With r²SCAN with HSE06 band edges, we obtain for Y on the Ba site in rhombohedral barium titanate (space group R3m, rhombohedral) (in the growth that favours it most, with chemical potentials relative to the elements of -2.45 eV for Y and -1.69 eV for Ba) (remark: not checked against measurements) a formation energy at the VBM for charge state +1 of -2.83 eV and an E_form (E_F at midgap) of -0.85 eV.
With r²SCAN ΔSCF on r²SCAN+rVV10 geometries, we obtain for a C atom (bonded to O, and to N and Ga of the surface) of intact adsorbed CO on bare GaN(10-10) surface (coverage 1.01 per nm²) (remark: not checked against measurements) a C 1s core-electron binding energy shift (ΔCEBE) relative to C bound to O in an isolated CO molecule of -4.83 eV, an initial-state contribution to the C 1s core-level shift relative to C bonded to O in gas-phase CO of 0.12 eV and a final-state component ΔE_final of the C 1s shift from C bonded to O in CO gas of -4.95 eV.
With r2SCAN meta-GGA, we obtain for an In atom (bonded to 5 O; 3.27 Å from the defect) at interstitial H (charge -1; as H on metal; nearest metals Ga at 1.5 Å, In at 2.3 Å, Ga at 3.2 Å, In at 3.3 Å and Ga at 3.3 Å) in amorphous indium-gallium oxide (1:1 In:Ga) (remark: such values missed their lab check, which had only other elements; a learned potential made the glass; usually not the lowest form at this charge) a ¹¹⁵In quadrupolar coupling constant C_Q of 185 MHz and an asymmetry η_Q of the quadrupole coupling tensor of 0.66.
With r²SCAN ΔSCF on r²SCAN+rVV10 geometries, we obtain for a C atom (bonded to 3 H and Al; C-Al 1.98 Å) of intact adsorbed AlMe2(OiPr) on hydroxylated m-ZrO₂(-111) at a bridging OH coverage of 4.5 nm⁻² (coverage 0.75 per nm²) (remark: its lab check passed, but had no case like this; a bond of the surface opens) a C 1s core-level binding energy (CLBE, from the surface's pre-adsorption vacuum level, aligned to one measured peak) of 287.91 eV.
With HSE06 hybrid DFT, we obtain for Ta on the Ga site in ordered Ga₀.₂₅Al₀.₇₅P (space group P-43m, cubic) (an ordered alloy) a PL FWHM (300 K, hole capture, initial charge 0) of 0.23 eV.
Calculations on Ni on the Zn site in wurtzite zinc oxide (charge 0, spin 1, about Cs symmetry, nucleus: O with 3 Zn at 1.96 to 1.97 Å and 1 Ni at 1.99 Å, 1.99 Å from the atom with the most spin) with HSE06 hybrid DFT (remark: rough, as it's sensitive to the k-mesh) yield a smallest-magnitude principal value of the ¹⁷O hyperfine tensor of 1.16 MHz, an oxygen-17 hyperfine interaction tensor eigenvalue with the middle absolute value of -1.79 MHz, a ¹⁷O HFC principal value A_ii (greatest in magnitude) of -2.67 MHz and a core-polarisation term of the isotropic ¹⁷O HFCC of 2.15 MHz.
With r2SCAN meta-GGA, we obtain for an In atom (bonded to 6 O; 2.88 Å from the defect) at interstitial H (charge +1; as a hydroxyl; nearest metals Ga at 2.4 Å, Zn at 2.5 Å, Ga at 2.7 Å, Zn at 2.8 Å and In at 2.9 Å) in amorphous In-Ga-Zn-O (In:Ga:Zn = 1:1:2) (remark: not checked against measurements; a learned potential made the glass; without the cell's charged background, about 0.2 eV higher per unit of positive charge; with the core hole its sign may differ) an In 1s binding energy shift in the initial-state approximation, relative to the In mean in the pristine film of 0.09 eV and an initial-state ΔBE(In 1s) vs. the same atom without the defect of 0.47 eV.
With LC-ωPBE, we obtain for the As_2O≡Ga• defect near the interface of Al₂O₃ on cation-ended In₀.₅Ga₀.₅As(001) (0.5 Å into the In0.5Ga0.5As from interface 2, the lower cation-terminated (001) face of In0.5Ga0.5As against Al2O3, total charge 0, reaction: Ga• + H2 → Ga-H + H) (remark: one path at one site in one model; not checked against measurements) a reaction energy from isolated reactants to isolated products of 1.19 eV.